r²SCAN gives PrRh3B2 in P6/mmm a B0 of 213 GPa.
r²SCAN gives PdPtGa₄ in P4/mmm a B0 of 122 GPa.